Crystal  Case  Method  Remark  Ground-state Bader charge of Mo [e]  Q_Bader of Mo (final state, incl. core-hole charge) [e]
clean Mo(110)  surface Mo atom (bonded to 10 Mo, and to Si of the adsorbate; level with the adsorbate-free surface's top heavy atom) beside intact adsorbed SiCl2, surface concentration Γ = 0.89 nm⁻²  r2SCAN on r2SCAN+rVV10 geometries  at best metastable, as a reacted form is lower  0.00  -0.48